Calculated properties

Task: estimate the DFT (r2SCAN) result for NiAgCu2In2 [P3m1, #156].
Answer: unit cell dimension a 4.413 Å, lattice parameter c 5.457 Å, density 9.443 g/cm^3, ⟨dNN⟩ 2.639 Å and minimum interatomic distance 2.597 Å

Q: What does hybrid DFT (HSE06) give for a neutral vacancy on the lanthanum sublattice (VLa) in LaRu2Ga3 [P6/mmm, #191] (36-atom simulation cell, with respect to the elemental phases) (remark: doubtful: it includes the strain energy of another functional's geometry)?
A: The ΔEf is 3.82 eV.

Q: What does DFT-PBEsol give for palladium replacing iron (PdFe) (8-fold site) in Fe3Al2Si3 [P-1, #2] (1 in every 12 substituted)?
A: The substitutional energy is 1.02 eV.

Q: What does HISS give for the (100) surface of Y2Co2Zn [Immm] (6.1 Å film)?
A: The mean density of states in a window of roughly ±0.2 eV centred on EF is 0.582 states/eV per atom.

Q: What does optB88-vdW give for Ca2Bi2SbPO8 [Cm, #8]?
A: The calculated band-gap energy is 1.97 eV.

Task: estimate the DFT (r2SCAN) result for a neutral vacancy on the antimony sublattice (VSb) (next to 2 Se and 4 Te) in a sheet of Sb2SeTe2 (calculated in a cell of 20 atoms).
Answer: thickness t measured between outermost atomic centres 7.719 Å, average nearest-neighbor outward relaxation at the defect site -0.219 Å and maximum atomic displacement in the host lattice 1.725 Å

Task: estimate the DFT-PBEsol result for Ca3Pt7Cu2 [C2/m, #12].
Answer: mean density of states in a window of roughly ±0.4 eV centred on EF 0.555 states/eV per atom

Task: estimate the DFT (r2SCAN) result for the (001) surface of In2S2Se [C2/c] (11.9 Å film).
Answer: valence band maximum below the vacuum level 6.68 eV